First-principles data

- Ga4TeSeS2, sheet: GLLB-SC me* 0.24 m₀